With PET-OMat-S (machine-learned potential), we obtain for Ag2HgSiS4 (I-42m, No. 121) an elastic constant C44 of 23.10 GPa, a Hill-averaged Poisson ratio of 0.346, a longitudinal wave velocity of the polycrystalline aggregate of 3.939 km/s, a polycrystalline transverse sound velocity of 1.909 km/s and a θD^el of 224.6 K.
Calculations on Hf2TaC3 (P-3m1, No. 164) with WC yield a density of states N(E) averaged over approximately EF ± 0.2 eV of 0.235 states/eV per atom.
With hybrid DFT (HSE06), we obtain for ZrV5Sn2 (P-4m2) a calculated energy gap of 0.00 eV.
Calculations on Sn2Ge3S2Te3 (Cm, No. 8) (+1% strain applied along the [100] axis) with hybrid DFT (HSE06) yield a mean atomic volume of 27.1 Å3/atom.
With DFT (r2SCAN), we obtain for FePd2Cu (P4/mmm, No. 123) (-0.75% strain applied along the [001] axis) an a of 2.775 Å, a length of lattice vector c of 7.017 Å, a density ρ of 10.21 g/cm3, a mean nearest-neighbor separation of 2.630 Å, a minimum first-shell coordination distance d_min of Cu of 2.627 Å and a longest Cu bond length in the first coordination shell of 2.775 Å.
Calculations on K2PdS3 (C2/m) with GW (G0W0@r2SCAN) yield a calculated energy gap of 1.65 eV.
With DFT (r2SCAN), we obtain for MoCu3 (P4/mmm, No. 123) an in-plane ρλ product of 6.804 10⁻¹⁶ Ω m² and a (ρλ)_c of 15.71 10⁻¹⁶ Ω m².
Calculations on tetragonal LiYO2 with MACE-MPA-0+D3(BJ) (machine-learned potential) (remark: doubtful: it relaxed to a cell whose proportions differ from the given one's by over 8%) yield a lowest zone-center optical phonon frequency (negative if imaginary) of 52.29 cm⁻¹.
With DFT (r2SCAN), we obtain for Cs3TaO2S2 (Imm2, No. 44) (under 0.5 GPa) a longest O bond length in the first coordination shell of 1.804 Å and a volumetric strain of -6.834 %.
With MS1, we obtain for MgGe2 (R-3m, No. 166) a density of states N(E) averaged over approximately EF ± 0.2 eV of 0.252 states/eV per atom and an average Fermi velocity of 8.023 10⁵ m/s.
With SCAN+rVV10, we obtain for TiTaCr4 (F-43m, No. 216) ((110)-plane biaxial strain: +2%) a mean atomic volume of 13.4 Å3/atom.
Calculations on MgBeGe2As2P2 (C2, No. 5) with PET-OMAD-S (machine-learned potential) yield an isotropic shear modulus μ (Hill approximation) of 34.84 GPa, a modulus of elasticity (Hill average) of 89.39 GPa, a Γ-point frequency of the computational cell's topmost phonon branch of 511.8 cm⁻¹, an energy relative to the composition-weighted average of MgBeGe2P4 and MgBeGe2As4 in their I-4 forms of 3.8 meV atom⁻¹, a Hill-averaged Poisson ratio of 0.283 and a longitudinal wave velocity of the polycrystalline aggregate of 5.423 km/s.